## Cu2HgSiSSe3 (Cm)
DFT (PBEsol) results
bulk modulus B: 72 GPa

## CuPd2Al4 (Cmmm)
PET-OMat-S (machine-learned potential) results
bulk modulus B: 119 GPa